First-principles data

[SevenNet-l3i5 (machine-learned potential)] alpha-cristobalite germanium(IV) oxide (space group P41212): E_form = -1.61 eV/atom; vs measured: GeO2 (phase not stated): formation enthalpy -538 kJ/mol (298 K)
[DFT-PBEsol] Mg2AsI (space group R3m): lowest zone-center optical phonon frequency (negative if imaginary) = 39.84 cm-1